| crystal | symmetry | case | functional | result |
|---|---|---|---|---|
| CuAgZn$_4$In$_2$Se$_8$ | Amm2 | - | PBEsol | hole eff. mass (directional harmonic avg.) 0.114 mₑ; enthalpy of mixing ΔH$_{mix}$ from the I$\bar{4}$2m end members CuZn$_2$InSe$_4$ and AgZn$_2$InSe$_4$ 3.293 meV per atom |
| Nb2CN | R-3m | (10-10) surface, 3.6 Å film | LDA | work function 3.8 eV |